DFT results

- Hf substituting for one Cu atom in the first layer of the Cu(111) surface: BEEF-vdW on rescaled rev-vdW-DF2 geometries (remark: the same calculation in rev-vdW-DF2 missed its lab check on pure metals) substitution energy of Hf for Cu relative to bulk Hf and bulk Cu 0.51 eV, seg. energy (ref. like site at depth 4.1 Å, negative favors this site) 0.20 eV
- single Al-for-Ni substitution 4.0 Å under the mixed Ni–Si termination of NiSi(111), axis convention b < a < c: r2SCAN+rVV10 on rescaled rev-vdW-DF2 geometries (remark: the same calculation in rev-vdW-DF2 missed its lab check on pure metals) reaction energy for substituting Al for Ni, consuming solid Al and forming ferromagnetic solid Ni 2.03 eV
- one iodine atom replacing titanium at a lattice site 1.3 Å below the terminating aluminum layer of the gamma-phase TiAl (110) surface, 4-atom cell indexing, off-site relaxation of I: RPBE on rescaled rev-vdW-DF2 geometries (remark: the same calculation in rev-vdW-DF2 missed its lab check on pure metals; metastable, as the impurity lies lower away from the site) formation energy of substitutional I on the Ti site relative to HI(g) − 1/2 H2(g) and Ti(s) 1.12 eV, seg. energy (ref. like site at depth 4.2 Å, negative favors this site) -2.21 eV
- Zn in place of one Si atom 3.0 Å below the Si-terminated NiSi2(111) surface: r2SCAN+rVV10 on rescaled rev-vdW-DF2 geometries (remark: the same calculation in rev-vdW-DF2 missed its lab check on pure metals) substitution energy of Zn for Si relative to bulk Zn and bulk Si -0.37 eV, seg. energy (ref. like site at depth 4.6 Å, negative favors this site) 0.03 eV
- As in place of one Al atom 2.1 Å below the Al/Ru-terminated RuAl(110) surface: BEEF-vdW on rescaled rev-vdW-DF2 geometries (remark: the same calculation in rev-vdW-DF2 missed its lab check on pure metals) formation energy of substitutional As at the Al site relative to AsH3(g) − 3/2 H2(g) and Al(s) 0.04 eV, seg. energy (ref. like site at depth 4.2 Å, negative favors this site) 0.06 eV
- O_Si in TaSi2(10-12) (Si termination, depth 4.2 Å), O does not stay on-site when relaxed: rev-vdW-DF2 (remark: this method missed its lab check on pure metals) ΔE for host + H2O(g) → host with O replacing one Si + H2(g) + Si(s) 2.59 eV
- Ti_Si in PtSi(011) (Si termination, depth 1.9 Å), axis convention b < a < c: BEEF-vdW on rescaled rev-vdW-DF2 geometries (remark: the same calculation in rev-vdW-DF2 missed its lab check on pure metals) substitution energy of Ti for Si relative to bulk Ti and bulk Si 0.40 eV, seg. energy (ref. like site at depth 5.1 Å, negative favors this site) 0.09 eV
- substitutional W at the Mo site 0.1 Å below the Mo/Si-terminated (110) surface of tetragonal MoSi2: RPBE on rescaled rev-vdW-DF2 geometries (remark: the same calculation in rev-vdW-DF2 missed its lab check on pure metals) substitution energy of W for Mo relative to bulk W and bulk Mo 0.64 eV, seg. energy (ref. like site at depth 4.6 Å, negative favors this site) 0.19 eV
- single W-for-Nb substitution 0.7 Å under the terminating Si plane of NbSi2(10-12): r2SCAN+rVV10 on rescaled rev-vdW-DF2 geometries (remark: the same calculation in rev-vdW-DF2 missed its lab check on pure metals) substitution energy of W for Nb relative to bulk W and bulk Nb 0.65 eV, seg. energy (ref. like site at depth 4.1 Å, negative favors this site) -0.14 eV
- I in place of one Si atom in the top plane of the Si-terminated C49-TiSi2(021) surface, axes a < c < b, I relaxes off the site: RPBE on rescaled rev-vdW-DF2 geometries (remark: the same calculation in rev-vdW-DF2 missed its lab check on pure metals; the real surface would probably be partly covered by its own adatoms) formation energy of substitutional I on the Si site relative to HI(g) − 1/2 H2(g) and Si(s) -1.28 eV, seg. energy (ref. like site at depth 5.4 Å, negative favors this site) -5.26 eV
- single Pd-for-Al substitution 2.5 Å under the mixed Al–Sc termination of Al3Sc(111): BEEF-vdW on rescaled rev-vdW-DF2 geometries (remark: the same calculation in rev-vdW-DF2 missed its lab check on pure metals) substitution energy of Pd for Al relative to bulk Pd and bulk Al -0.66 eV, seg. energy (ref. like site at depth 4.9 Å, negative favors this site) 0.17 eV
- Mo in place of one Co atom 0.9 Å below the Co/Si-terminated CoSi(100) surface: rev-vdW-DF2 (remark: this method missed its lab check on pure metals; the clean slab may be magnetic) reaction energy for substituting Mo for Co, consuming solid Mo and forming ferromagnetic solid Co 1.02 eV
- stepped Rh(211) slab with one N-for-Rh substitution in its topmost atomic plane, N does not stay on-site when relaxed: r2SCAN+rVV10 on rescaled rev-vdW-DF2 geometries (remark: the same calculation in rev-vdW-DF2 missed its lab check on pure metals; the slab may have a lower magnetic state; metastable, as the impurity lies lower away from the site) formation energy of substitutional N at the Rh site relative to NH3(g) − 3/2 H2(g) and Rh(s) 0.88 eV, seg. energy (ref. like site at depth 4.5 Å, negative favors this site) -2.81 eV
- single phosphorus solute atom on a substitutional site 2.3 Å below the (111) surface of platinum, P does not stay on-site when relaxed: r2SCAN+rVV10 on rescaled rev-vdW-DF2 geometries (remark: the same calculation in rev-vdW-DF2 missed its lab check on pure metals) formation energy of substitutional P at the Pt site relative to PH3(g) − 3/2 H2(g) and Pt(s) -1.29 eV, seg. energy (ref. like site at depth 4.6 Å, negative favors this site) -1.00 eV
- Sb in place of one Ir atom 4.6 Å below the stepped Ir(211) surface: RPBE on rescaled rev-vdW-DF2 geometries (remark: the same calculation in rev-vdW-DF2 missed its lab check on pure metals) formation energy of substitutional Sb at the Ir site relative to SbH3(g) − 3/2 H2(g) and Ir(s) 0.41 eV
- single oxygen solute atom on a substitutional site 3.0 Å below the (10-10) surface of ruthenium, O does not stay on-site when relaxed: rev-vdW-DF2 (remark: this method missed its lab check on pure metals) ΔE for host + H2O(g) → host with O replacing one Ru + H2(g) + Ru(s) 3.69 eV, seg. energy (ref. like site at depth 4.6 Å, negative favors this site) -0.02 eV